Calculated properties

formula  space group  system  method  binding energy (BE) of one additional He atom [eV]  volume change on inserting one He atom [Å3]  change in total cell magnetisation on addition of one helium atom [μB]
Ga<sub>3</sub>Mo<sub>2</sub>Ti<sub>3</sub>  P6<sub>3</sub>/mcm  interstitial helium atom  DFT-r2SCAN  -2.08  7.3  0.00
Nb<sub>3</sub>Ti<sub>2</sub>Ge<sub>3</sub>  Cmcm  interstitial helium atom  DFT-r2SCAN  -2.25  4.7  0.00
Al<sub>7</sub>N<sub>5</sub>  P3m1  interstitial helium atom  DFT-r2SCAN  -1.29  3.8  0.00
Zr4Al3C6  R3m  interstitial He  DFT-r2SCAN  -2.25  3.5  0.00
Al<sub>9</sub>Nb<sub>3</sub>Ti<sub>4</sub>  P4/mmm  interstitial helium atom  DFT-r2SCAN  -3.26  7.8  0.00
C54 TiGe2  Fddd  interstitial He  DFT-r2SCAN  -3.39  14.2  0.00
AlPtTa  F-43m  interstitial helium atom  DFT-r2SCAN  -1.45  2.8  0.00
Ti3Ta2Ga2C4  R-3m  interstitial He  DFT-r2SCAN  -1.16  1.7  0.00
Cu<sub>2</sub>Ti<sub>3</sub>Ge<sub>3</sub>  P6<sub>3</sub>/mcm  interstitial helium atom  DFT-r2SCAN  -1.68  10.0  0.00
Al<sub>5</sub>Y<sub>2</sub>C<sub>5</sub>  R3m  interstitial helium atom  DFT-r2SCAN  -1.85  4.1  0.00
TaSn2  Fddd  interstitial He  DFT-r2SCAN  -1.65  10.2  0.00
La3V2N6  I4/mmm  interstitial He  DFT-r2SCAN  -1.19  4.0  0.00
Ti<sub>8</sub>N<sub>5</sub>  P-4m2  interstitial helium atom  DFT-r2SCAN  -3.14  3.8  0.00
Zr2AlSi  Amm2  interstitial He  DFT-r2SCAN  -2.64  3.9  0.00
AlZr<sub>2</sub>Ge  Amm2  interstitial helium atom  DFT-r2SCAN  -2.64  5.0  0.00
Ni<sub>12</sub>Nb<sub>3</sub>Ti  Pmm2  interstitial helium atom  DFT-r2SCAN  -4.12  7.8  0.00
Ti<sub>7</sub>N<sub>8</sub>  Cmmm  interstitial helium atom  DFT-r2SCAN  -1.08  2.0  0.00
Nb<sub>2</sub>Zr<sub>6</sub>C<sub>7</sub>  Fm-3m  interstitial helium atom  DFT-r2SCAN  -2.82  3.3  0.00
Mo<sub>2</sub>Y<sub>3</sub>Si<sub>3</sub>  P6<sub>3</sub>/mcm  interstitial helium atom  DFT-r2SCAN  -1.58  6.1  0.00
Cu<sub>4</sub>Nb<sub>5</sub>Si<sub>4</sub>  I4/m  interstitial helium atom  DFT-r2SCAN  -4.01  4.1  0.00